DFT results

[DFT (r2SCAN)] PN₂F₅ [Immm, No. 71] (remark: doubtful: it includes the strain energy of another functional's geometry): E_f = -2.0 eV per atom
[rVV10] Ba3Hf2ZrO9 [Cmmm] (remark: doubtful: it includes the strain energy of another functional's geometry): E_f = -3.6 eV per atom
[DFT (LDA)] Ga₃AlP₂As₂ [Pmm2, No. 25] (remark: doubtful: it includes the strain energy of another functional's geometry): E_f = -0.4 eV per atom
[hybrid DFT (HSE06)] In₃Al₂NAs₄ [R3m, No. 160]: E_f = -0.2 eV per atom
[TM] CdHg₂Zn₃S₆ [P3m1, No. 156]: E_f = -0.5 eV per atom
[PET-OMat-S (machine-learned potential)] Nb₆WZn [I4/mmm, No. 139]: E_f = 0.1 eV per atom
[r2SCAN+D3(BJ)] Li₄ZnN₂ [R3̄m, No. 166]: E_f = -0.5 eV per atom
[DFT-PBEsol] Sc₂MnNi₂Sn [P3̄m1, No. 164]: E_f = -0.4 eV per atom